DFT results

According to r2SCAN, ScHf2Al9 [P4/mmm] has a formation energy of -0.4 eV/atom.